The band of the wag of H bonded to Mo and Si (the lower in wavenumber of 2 such; one mode per cell) at the reacting site before the step SiH2Cl* → SiH2* + Cl* (earlier: SiH2Cl2 dissociates at its bond to Cl) on adsorbate-free Mo(110) (cell covering 1.1 square nanometres) was studied in rev-vdW-DF2 (remark: such values missed their lab check in r2SCAN+rVV10), where its harmonic wavenumber equals 402 cm-1.